Calculated properties

BLYP predicts that rock-salt ZrC in Fm-3m (+1.5% biaxial strain in the (001) plane) (remark: doubtful) has a Drude plasma energy ħω_p along the c axis of 2.968 eV.
GGA-PBEsol predicts that TaW₂CN₂ in P-6m2, no. 187 (in the TaNb₂CN₂ lattice) (remark: doubtful) has a Drude plasma energy ħω_p along the c axis of 4.319 eV and a ρλ product along [001] of 13.43 10⁻¹⁶ Ω m².